Simulation summary

Compound  Symmetry  System  Method  Density of states within about 0.4 eV of the Fermi level [states/eV per atom]  Spin polarisation near the Fermi level [%]  Net spin moment of the cell [μB]  Largest spin moment on one atom [μB]
Hf3CrAl3Ge2  P31m  neutral Hf vacancy, 27-atom cell  r²SCAN  0.403  -29.27  4.344  2.649